Computed values

amorphous In-Ga-Zn-O (In:Ga:Zn = 2:1:3), O atom (bonded to 1 In, 1 Ga and 1 Zn at 1.82 to 2.12 Å), non-defective cell, melt-quench realization 7; LAK on r2SCAN geometries (remark: such values missed their lab check; a learned potential made the glass); C_Q(¹⁷O) 5.13 MHz
amorphous In-Ga-Zn-O (In:Ga:Zn = 3:1:2), O atom (bonded to 1 In, 1 Ga and 2 Zn; 3.76 Å from the defect) at interstitial H (charge -1; as a hydroxyl; nearest metals In at 2.5 Å, In at 2.6 Å, Zn at 2.6 Å, Zn at 2.7 Å and Zn at 2.7 Å); HSE06 on r2SCAN geometries (remark: such values missed their lab check; a learned potential made the glass; metals trap two of the electrons, and in HSE06 such forms are almost never as stable as charge +1; includes a lasting rearrangement of the glass); C_Q(¹⁷O) -4.13 MHz
amorphous In-Ga mixed oxide with a molar In-to-Ga ratio of 2:1, O atom (bonded to 1 In and 2 Ga; 3.84 Å from the defect) at an O vacancy (charge +2; the missing O was bonded to 2 In and 1 Ga; nearest metals Ga at 2.6 Å, In at 2.6 Å, In at 2.8 Å, In at 3.2 Å and In at 3.4 Å); r2SCAN (remark: such values missed their lab check; a learned potential made the glass; includes a lasting rearrangement of the glass); C_Q(¹⁷O) -3.02 MHz; electric field gradient asymmetry parameter 0.43
amorphous Ga-Zn mixed oxide with a molar Ga-to-Zn ratio of 5:1, O atom (bonded to 2 Ga and 1 Zn; 3.31 Å from the defect) at interstitial H (charge +1; as a hydroxyl; nearest metals Ga at 2.3 Å, Ga at 2.8 Å, Ga at 2.9 Å, Zn at 2.9 Å and Ga at 3.1 Å); HSE06 on r2SCAN geometries (remark: such values missed their lab check; a learned potential made the glass; the sign means little, as η is near 1); C_Q(¹⁷O) 6.25 MHz
amorphous In-Ga-Zn oxide (In:Ga:Zn = 1:3:6), O atom (bonded to 1 Ga and 3 Zn; 3.52 Å from the defect) at interstitial H (charge -1; as a hydroxyl; nearest metals Zn at 2.5 Å, Ga at 2.5 Å, Zn at 2.5 Å, Ga at 2.7 Å and Zn at 3.0 Å); r2SCAN (remark: such values missed their lab check; a learned potential made the glass; metals trap two of the electrons, and in HSE06 such forms are almost never as stable as charge +1; includes a lasting rearrangement of the glass); C_Q(¹⁷O) 1.54 MHz; electric field gradient asymmetry parameter 0.39
amorphous Ga-Zn oxide (Ga:Zn = 1:1), O atom (bonded to 4 Zn at 1.87 to 2.28 Å), defect-free, quenched sample 4; LAK on r2SCAN geometries (remark: such values missed their lab check; a learned potential made the glass); C_Q(¹⁷O) -2.92 MHz
amorphous InGaZnO$_4$ with a low mass density of 5.24 g cm⁻³, O atom (bonded to 2 In and 1 Zn; 3.53 Å from the defect) at an O vacancy with one H 2.6 Å away (charge -1; as H on metal; the missing O was bonded to 2 In and 2 Zn; the metals nearest to the vacant site are In at 1.6 Å, In at 2.0 Å, Zn at 2.2 Å, Zn at 2.3 Å and Ga at 3.4 Å); LAK on r2SCAN geometries (remark: such values missed their lab check; a learned potential made the glass; metals trap two of the electrons, and in HSE06 such forms are almost never as stable as charge +1); C_Q(¹⁷O) 4.89 MHz
amorphous In-Ga mixed oxide with a molar In-to-Ga ratio of 1:2, O atom (bonded to 3 Ga; 3.42 Å from the defect) at interstitial H (charge -1; as a hydroxyl; nearest metals Ga at 2.5 Å, In at 2.7 Å, Ga at 3.1 Å, In at 3.2 Å and Ga at 3.2 Å); HSE06 on r2SCAN geometries (remark: such values missed their lab check; a learned potential made the glass; the structure isn't a minimum in HSE06; metals trap two of the electrons, and in HSE06 such forms are almost never as stable as charge +1; includes a lasting rearrangement of the glass); C_Q(¹⁷O) 5.86 MHz
amorphous Ga-Zn mixed oxide with a molar Ga-to-Zn ratio of 1:5, O atom (bonded to 4 Zn; 2.91 Å from the defect) at an O vacancy (charge 0; the missing O was bonded to 1 Ga and 3 Zn; nearest metals Zn at 1.4 Å, Zn at 1.8 Å, Zn at 1.9 Å, Ga at 3.0 Å and Zn at 3.4 Å); HSE06 on r2SCAN geometries (remark: such values missed their lab check; a learned potential made the glass; includes a lasting rearrangement of the glass); C_Q(¹⁷O) 0.75 MHz
amorphous In-Ga-Zn-O (In:Ga:Zn = 1:4:1), O atom (bonded to 2 Ga and 1 Zn at 1.83 to 1.99 Å) (the higher in coupling of 2 such), non-defective cell, melt-quench realization 7; LAK on r2SCAN geometries (remark: such values missed their lab check; a learned potential made the glass); C_Q(¹⁷O) 5.87 MHz
amorphous In-Ga-Zn-O (In:Ga:Zn = 3:1:1), O atom (bonded to 1 In and 2 Ga; 2.94 Å from the defect) at an O vacancy holding one H (charge +1; as H on metal; the missing O was bonded to 2 In, 1 Ga and 1 Zn; nearest metals Ga at 1.8 Å, Zn at 2.3 Å, In at 2.6 Å, In at 2.9 Å and In at 3.1 Å); r2SCAN (remark: such values missed their lab check; a learned potential made the glass); C_Q(¹⁷O) 5.11 MHz; electric field gradient asymmetry parameter 0.19
amorphous Ga-Zn mixed oxide with a molar Ga-to-Zn ratio of 1:2, O atom (bonded to 3 Zn; 3.07 Å from the defect) at interstitial H (charge -1; as H on metal; nearest metals Zn at 1.7 Å, Zn at 1.8 Å, Zn at 2.7 Å, Zn at 3.0 Å and Zn at 3.3 Å); HSE06 on r2SCAN geometries (remark: such values missed their lab check; a learned potential made the glass; usually not the lowest form at this charge; includes a lasting rearrangement of the glass); C_Q(¹⁷O) 5.25 MHz
amorphous In-Zn oxide (In:Zn = 5:1), O atom (bonded to 4 In; 3.32 Å from the defect) at interstitial H (charge -1; as H on metal; nearest metals In at 1.8 Å, In at 2.1 Å, In at 2.8 Å, In at 3.1 Å and In at 3.2 Å); LAK on r2SCAN geometries (remark: such values missed their lab check; a learned potential made the glass; usually not the lowest form at this charge); C_Q(¹⁷O) 2.06 MHz
amorphous In-Zn mixed oxide with a molar In-to-Zn ratio of 1:2, O atom (bonded to 1 In and 2 Zn; 3.94 Å from the defect) at an O vacancy (charge 0; the missing O was bonded to 2 In and 2 Zn; nearest metals Zn at 1.7 Å, In at 2.1 Å, In at 2.1 Å, Zn at 2.7 Å and Zn at 3.3 Å); LAK on r2SCAN geometries (remark: such values missed their lab check; a learned potential made the glass; it may ionize in a larger cell); C_Q(¹⁷O) 4.35 MHz
amorphous In-Ga-Zn-O (In:Ga:Zn = 1:1:4), O atom (bonded to 3 In; 3.98 Å from the defect) at interstitial H (charge -1; as H on metal; nearest metals Zn at 1.6 Å, Zn at 1.7 Å, In at 2.9 Å, In at 2.9 Å and Zn at 3.0 Å); r2SCAN (remark: such values missed their lab check; a learned potential made the glass; usually not the lowest form at this charge); C_Q(¹⁷O) 3.96 MHz; electric field gradient asymmetry parameter 0.45
amorphous In-Ga mixed oxide with a molar In-to-Ga ratio of 1:5, O atom (bonded to 1 In and 2 Ga; 3.97 Å from the defect) at an O vacancy holding one H (charge -1; as H on metal; the missing O was bonded to 3 Ga; nearest metals Ga at 1.6 Å, Ga at 1.8 Å, Ga at 2.5 Å, Ga at 3.4 Å and Ga at 3.6 Å); r2SCAN (remark: such values missed their lab check; a learned potential made the glass; metals trap two of the electrons, and in HSE06 such forms are almost never as stable as charge +1); C_Q(¹⁷O) 5.96 MHz; electric field gradient asymmetry parameter 0.35